Calculations on AgLaSrTeSe₂ (Cmcm) with r2SCAN+rVV10 yield an electron effective mass m* of 0.92 m₀.
With DFT (r2SCAN), we obtain for Ag2GeF6 (P21/c) a principal component of the electric field gradient at the silver site of -2.68 ×10²¹ V/m², an electric field gradient asymmetry η at the silver nucleus of 0.74, a principal component of the electric field gradient at the germanium site of -0.41 ×10²¹ V/m², an electric field gradient asymmetry η at the germanium nucleus of 0.85, a magnitude of the Ge quadrupole coupling constant of 1.95 MHz and a highest zero-field quadrupole resonance frequency of the Ge nuclei of 0.305 MHz.
With r2SCAN+rVV10, we obtain for Pu₂RbCl₇ (Cmmm) a magnetic moment of 0.00 μ_B/atom.
With r2SCAN+rVV10, we obtain for TiHfBa₂Se₆ (R3̄m) an atomic volume of 27.0 Å^3/atom.
With r2SCAN+rVV10, we obtain for Au₂CaSrSb₂ (P3̄m1) a real dielectric function ε1(633 nm) of 16 and an absorptive part ε2 of the complex permittivity for 633 nm light of 21.
Calculations on Al₂ZnMg₅ (Cmcm) with DFT (r2SCAN) yield an unscreened Drude ħω_p of 6.25 eV, a minimum unscreened plasma energy over polarizations of 5.31 eV, a lowest plasmon frequency of 12.24 eV, a localised surface plasmon Q factor (−ε1/ε2) for 633 nm light of 2.5, a percentage of solar radiation absorbed by an opaque slab of 11 % and a daylight transmission at 10 nm thickness of 18 %.
With DFT (r2SCAN), we obtain for AlGaLi₂O₄ (Pmn2₁) an atomic volume of 10.3 Å^3/atom.
Calculations on Rh₄MgGe₆ (I4̄2m) with DFT (r2SCAN) yield a σ_abs/V for a small spherical nanoparticle in water at λ = 400–700 nm of 10 μm²/μm³ and a σ_abs/V for a small spherical nanoparticle in water at λ = 700–1350 nm of 5.2 μm²/μm³.